Calculated properties

When SrCuTeO6 (P312) is calculated with r2SCAN+D3(BJ), the density of states within about 0.4 eV of the Fermi energy is 0.285 states/eV per atom, the DOS spin polarization near EF is 92.31 % and the max. atomic spin moment ms is 0.543 μ_B.
When the (1 1 0) surface of Heusler InPt2Sc (9.2 Å thick) is calculated with vdW-DF3-opt1, the WF is 4.33 eV.